First-principles data

Q: What does TASK give for an O vacancy with added S near the interface of HfO2/SiO2 on Si(001) (0.1 Å into the amorphous SiO2 from interface 1, the upper (001) face of Si against SiO2) (remark: one site in one model; one charge is only metastable; the defect moves or rebonds away from this site; includes a wider rearrangement of the stack; the same calculation in HSE06 missed its lab check)?
A: The thermodynamic charge-state transition energy (+2/+1) from the top of the silicon valence band is -0.03 eV, the thermodynamic charge-state transition energy (+2/0) from the top of the silicon valence band is -1.30 eV and the thermodynamic charge-state transition energy (+1/0) from the top of the silicon valence band is -2.56 eV.